Simulation summary

## the reaction CH2CH* → CH2* + CH* on Si-terminated Mo3Si(110)
r2SCAN+rVV10//rev-vdW-DF2 results
remark: the same calculation in rev-vdW-DF2 missed its lab check
transition-state energy relative to the adsorbed reactant: 1.22 eV

## an O vacancy near the interface of amorphous HfO2 on amorphous SiO2, 2.0 Å into the amorphous HfO2 from interface 1, total charge 0, reaction: among the atoms of the O vacancy + H2, a step that breaks Hf-H, Hf-O, Hf-H, Hf-O, Hf-O and Hf-H and forms Hf-O, Hf-H, Hf-O, Hf-O, Hf-O, Hf-O, Hf-H, Hf-H and O-Si
HSE06 hybrid DFT results
remark: one path at one site in one model; a more direct path may be much lower; may include a change elsewhere in the stack; not checked against measurements
backward barrier: 0.63 eV

## CH3OH/Ru(10-15) adsorption system
optB88-vdW//rev-vdW-DF2 results
remark: the same calculation in rev-vdW-DF2 missed its lab check
adsorption energy ΔE_ads (exothermic negative): -1.04 eV
formation energy taking CH4(g), H2O(g) and H2(g) as reference states: 0.11 eV

## bare amorphous Al2O3, reaction Al(CH3COO)* + CH3COOH(g) → Al(CH3COO)2* + H* (on O) at a top Al atom (originally bonded to 3 O), 1.11 nm² cell
RPBE//r2SCAN+rVV10 results
remark: not checked against measurements; one patch of a glass that a learned potential made
energy change on ligand uptake: -1.98 eV

## gas-phase reaction AlH(N(CH3)2)2 → AlH2(N(CH3)2) + CH3NCH2
PBE0-D3(BJ) results
remark: the same calculation in ωB97M-V missed its lab check
molar enthalpy of reaction at 298 K: 177.8 kJ mol⁻¹
entropy change of the reaction at 298 K and 1 bar: 163 J/(mol K)

## Mg atom dissolved interstitially in amorphous Si2N2O, mean of per-cell minimum-energy sites
r2SCAN meta-GGA results
remark: not checked against measurements; a learned potential made the glass; the guest binds to a flaw of the glass in some cells
(2+/0) transition level above the valence band: 1.39 eV

## NiO(EtCp) adsorbed on Ni(111)
rev-vdW-DF2 results
minimum Ni-Ni bond length between adsorbate and surface: 2.38 angstrom
minimum bond length from adsorbed-species oxygen to surface nickel: 1.88 angstrom
r_max(C–C), adsorbate-internal bonds: 1.53 angstrom
r_max(Ni–C), adsorbate-internal bonds: 2.14 angstrom
intramolecular Ni–O bond length of the adsorbed species: 1.87 angstrom

## a-SiO2 surface, OH coverage 4.1 nm⁻², etch step (*O)3Si(OH) + H2O(g) → (*O)2Si(OH)2 + *OH (H2O breaking the Si-O back bond), at one SiO₄ unit with initial-state Si–O distances of 1.60, 1.63, 1.64 and 1.64 Å, lateral cell area 1.45 nm²
rev-vdW-DF2//r2SCAN+rVV10 results
remark: r2SCAN+rVV10 missed its lab check on barriers; a higher saddle may lie on the way; one patch of a glass that a learned potential made; one site of one small amorphous model; the surface is metastable, as it has a lower form
intrinsic barrier from the adsorbed state: 1.51 eV
transition state energy with respect to the separated reactants: 0.94 eV
barrier height for the reverse reaction: 1.76 eV

## hexagonal TaSi2 (P6222, #180), silicon self-interstitial (Si_i)
r2SCAN + defect scattering theory results
remark: not checked against measurements
Δρ0,avg/c in the dilute limit: 50.0 μΩ cm per at.%
dρ_0,a/dc (c → 0): 59.9 μΩ cm per at.%
specific residual resistivity along the c axis (dilute limit): 30.4 μΩ cm per at.%

## intermediate of the gas-phase ligand exchange TiBr4 + Al(N(CH3)2)3 → Ti(N(CH3)2)Br3 + Al(N(CH3)2)2Br, on the singlet surface, new bonds made with the old ones still present
PBE0-D3(BJ)//ωB97X-D3(BJ) results
remark: not checked against measurements
relative enthalpy ΔH at 298 K (isolated reactants taken as zero): -119.1 kJ mol⁻¹

## magnesium–hafnium neutral-atom pair in isolation, lowest electronic state found, classical scattering, repulsive part of the potential, vs. center-of-mass energy
scalar-relativistic LDA results
remark: not checked against measurements
cross section for momentum transfer at an energy of 100 eV: 3.78 Å²
cross section for momentum transfer at an energy of 300 eV: 2.19 Å²
cross section for momentum transfer at an energy of 1000 eV: 1.12 Å²
cross section for momentum transfer at an energy of 3000 eV: 0.565 Å²

## 3C-SiC (F-43m, #216), substitutional erbium on the silicon site (Er_Si)
DD-RSH-CAM results
remark: this method missed its lab check on levels
FWHM at 300 K of the luminescence from electron capture by a centre of charge 0: 0.49 eV

## gas-phase electron-impact dissociative ionization SO2Br + e⁻ → Br⁺ + SO2 + 2e⁻
PBE0-D3(BJ)//ωB97X-D3(BJ) results
remark: not checked against measurements
0 K thermochemical limit for the reaction: 12.07 eV

## gas-phase dissociation ZnMe(NCO) → ZnMe + NCO
CCSD(T)//ωB97X-D3(BJ) results
remark: not checked against measurements
BDE at 0 K: 4.77 eV

## tetragonal YCoGa5 (P4/mmm, #123), after r2SCAN structural relaxation
r2SCAN+SOC results
a-axis ρ₀λ figure of merit in the constant-mean-free-path approximation: 14.0 ×10⁻¹⁶ Ω m²
resistivity–mean free path product for transport along c, constant-λ approximation: 27.7 ×10⁻¹⁶ Ω m²
product of bulk resistivity and electron mean free path ρ0λ (constant λ, conductivity averaged over directions): 16.8 ×10⁻¹⁶ Ω m²

## WBr4* → WBr3* + Br* on W(110)
optB88-vdW//rev-vdW-DF2 results
remark: the same calculation in rev-vdW-DF2 missed its lab check; the barrier may be too low, as DFT didn't follow the whole path; a reactant or product has no intact minimum
transition-state energy relative to the adsorbed reactant: 0.14 eV

## N-incorporated SiO2 on 4H-SiC(11-20), C atom (bonded to 4 Si at 1.87 to 1.90 Å; 2.2 Å into the 4H-SiC from the interface) in a stack
r2SCAN ΔSCF on HSE06 geometries results
remark: atoms' shifts narrowly missed their lab check; one small model of the interface
carbon 1s binding energy minus its average over the interior of the 4H-SiC: 0.15 eV

## SiCl4 precursor or gas species adsorbed on hydroxylated anatase TiO2(001), terminal OH site density 4.7/nm², molecular adsorption, coverage 0.78 nm⁻²
HSE06-D3//r2SCAN+rVV10 results
remark: not checked against measurements; the real surface's reconstruction is left out
adsorbate binding energy Eb (more negative = stronger binding): -0.85 eV

## tetragonal Ti2N (P42/mnm, #136), one F atom captured by the Ti monovacancy, F adjacent to 5 Ti and 2 N, including the cost of creating the Ti vacancy, relative to gas-phase F2 and pure titanium
r2SCAN meta-GGA results
remark: not checked against measurements
heat of solution without zero-point correction: -0.34 eV
E_sol (with ZPE): -0.32 eV

## C2H5⁺ + H dissociation pathway of isolated C2H6⁺, parent molecule: ethane
ωB97M-V//ωB97X-D3(BJ) results
remark: not checked against measurements
D(0 K): 0.96 eV

## gas-phase dissociative electron attachment e⁻ + ZnEt(OH) → ZnEt⁻ + OH
CCSD(T)//ωB97X-D3(BJ) results
remark: not checked against measurements
0 K thermochemical limit for the reaction: 3.63 eV

## [Pd(OH)4(H2O)2] in aqueous solution, singlet state, octahedral geometry
ωB97M-V/SMD//B3LYP-D4 with no outer waters results
HOMO energy: -10.161 eV
LUMO eigenvalue (state may have diffuse character): -0.983 eV
Gibbs energy of solvation in a continuum solvent: -144.0 kJ mol⁻¹
molecular dipole moment: 6.00 D

## polar orthorhombic (Pca21) Hf0.5Zr0.5O2 with La on 6.25% of the cation sites and compensating vacancies on 1.56% of the O sites, clamped to the polar phase's (001) plane at +1% biaxial strain, in its own lowest orientation, one quasi-random Hf15Zr15La2O63 cell
DFT-LDA results
remark: not checked against measurements
pseudocubic lattice parameter, shortest axis: 4.996 angstrom
intermediate pseudocubic lattice parameter: 5.072 angstrom
largest of the three pseudocubic cell lengths: 5.277 angstrom

## gas-phase dissociation SnCl(OEt) → SnCl + OEt
r2SCAN-D4//ωB97X-D3(BJ) results
remark: not checked against measurements; a structure keeps a stray imaginary mode
BDE at 0 K: 3.29 eV

## monoclinic YAl3N4 (Cm, #8), substitutional gallium on the yttrium site (Ga_Y), ordered alloy, at the chemical-potential limit that minimizes the defect formation energy, μ_Ga = 0 eV and μ_Y = -2.62 eV referenced to the elements
r2SCAN with HSE06 band edges results
remark: the host itself is unstable; the chemical potentials are unsure; not checked against measurements
defect formation energy at the valence band maximum (q = +2): -2.62 eV
defect formation energy at the valence band maximum (q = 0): -2.12 eV
defect formation energy E^f for a mid-gap Fermi level: -2.12 eV

## reaction Ir(EtCp)(cod)* + O* → Ir(cod)* + cyclo[C(CH2CH3)(O)CHCHCHCH]* on Ir(111), cod: 1,5-cyclooctadiene
rev-vdW-DF2 results
remark: this method puts whole depositions too far uphill
reaction energy with each species adsorbed separately: -2.42 eV

## amorphous indium gallium zinc oxide with an atomic ratio of In:Ga:Zn = 5:1:3, O atom (bonded to 2 In and 2 Zn; 3.79 Å from the defect) at an O vacancy (charge +2; the missing O was bonded to 1 Ga and 2 Zn; nearest metals Zn at 2.4 Å, Ga at 2.5 Å, Zn at 2.7 Å, Zn at 3.0 Å and Zn at 3.4 Å)
HSE06 on r2SCAN geometries results
remark: such values missed their lab check; a learned potential made the glass; includes a lasting rearrangement of the glass; the sign means little, as η is near 1
¹⁷O C_Q: -1.14 MHz

## gas-phase reaction Al(CH3CH(CH2)CH3)2(acac) → Al(CH3CH(CH2)CH3)(CH3CHCH2)(acac) + CH3, acac: acetylacetonate
r2SCAN+rVV10//PBE0-D3(BJ) results
remark: not checked against measurements
molar enthalpy of reaction at 298 K: 309.2 kJ mol⁻¹

## single K impurity atom in H-free SiOC glass with 9% C, q = +1, midgap Fermi level, mean over the most stable site in each supercell
HSE06 on r2SCAN geometries results
remark: not checked against measurements; the glass is a bond-switching model
E_sol (ref. free K atom): -3.17 eV

## Mo native oxide, modeled as a-MoO3 with 4.1 OH/nm², H2O adsorbed on a full inhibitor layer of (dimethylamino)trimethylsilane (bound by SiMe3(NMe2) + H* → SiC3H9* + C2H7N; 2.7 per nm²), supercell area 1.46 nm², p_gas = 10 Pa
transition-state theory on ωB97M-V//r2SCAN+rVV10 results
remark: r2SCAN+rVV10 missed its lab check on layers' densities and losses; one patch of a glass that a learned potential made
log10(equilibrium coverage) of the molecularly adsorbed species at 250 °C, as a fraction of sites and with reactions neglected: -8.2

## orthorhombic YSi (Cmcm, #63), yttrium-on-silicon antisite (Y_Si)
LAK + defect scattering theory results
remark: not checked against measurements
Δρ0,avg/c in the dilute limit: 111 μΩ cm per at.%

## low-density amorphous structure of InGaZnO4 at 4.75 grams per cubic centimetre, O atom (bonded to 1 Ga and 3 Zn at 1.84 to 2.16 Å), quenched sample no. 1, free of defects
HSE06 on r2SCAN geometries results
remark: such values missed their lab check; a learned potential made the glass
¹⁷O C_Q: 3.35 MHz